r2SCAN+rVV10 gives the Se$_\text{Te}$ defect (site 1 of 3) in ordered W$_{0.75}$Mo$_{0.25}$S$_{1.25}$Te$_{0.75}$ (P3m1, no. 156) (1 in 9) a substitution energy E$_{sub}$ of -0.95 eV.

GGA-PBEsol predicts that the Ge$_\text{Al}$ defect (site 2 of 2) in Ti$_{12}$NiAl$_{3}$ (P4/mmm, no. 123) (1 in 6) has a substitution energy E$_{sub}$ of -0.82 eV.

r2SCAN+rVV10 gives the Pb$_\text{P}$ defect (4-fold site) in MgP$_{4}$ (P$\bar{1}$, no. 2) (1 in 24) (remark: doubtful: it includes the strain energy of another functional's geometry) a substitution energy E$_{sub}$ of 2.07 eV.

LAK predicts that the Cl$_\text{O}$ defect (next to 1 Cd, 2 Mg and 1 Sn) in ordered Mg$_{1.5}$Cd$_{0.5}$SnO$_{4}$ (Imm2, no. 44) (1 in 16) (remark: doubtful: it includes the strain energy of another functional's geometry) has a substitution energy E$_{sub}$ of 3.42 eV.